Ba2NiP (Cmcm) by r2SCAN → ΔH_f -0.59 eV per atom